Simulation summary

Crystal, System, Theory, Remark, Absolute domain-to-domain energy difference of the defect [eV]
substitutional aluminum at the Hf site in the 180° polarization domain wall lying on (010) in Pca2_1 Hf0.5Zr0.5O2, "in-register polar layers, tetragonal pattern unchanged, c-axis alternating cation layers, biaxial strain -2% normal to the polar axis, defect charge -1, non-polar parent-cell position (0, 0, 0), 1 defect/53 Å² of wall", r2SCAN on r2SCAN+rVV10 geometries, "not checked against measurements; uncorrected for its images' field, which can attract the wall", 0.019
a vacancy of O at the head-to-tail 90° domain wall on (011) in polar orthorhombic (Pca21) Hf0.5Zr0.5O2, "a twin that exchanges b and c, by the operation (a,c,b), cations ordered in planes that alternate along a, charge 0, defect at (0.25, 0.75, 0.75) of the non-polar parent's cell, 3-fold O site, one defect per 75 Å² of wall", HSE06 on r2SCAN+rVV10 geometries, not checked against measurements, 0.002
substitutional silicon at the Hf site in the 180° polarization domain wall lying on (010) in Pca2_1 Hf0.5Zr0.5O2, "in-register polar layers, tetragonal pattern unchanged, c-axis alternating cation layers, biaxial strain -1% normal to the polar axis, defect charge 0, non-polar parent-cell position (0, 0, 0), 1 defect/53 Å² of wall", r2SCAN on r2SCAN+rVV10 geometries, not checked against measurements, 0.000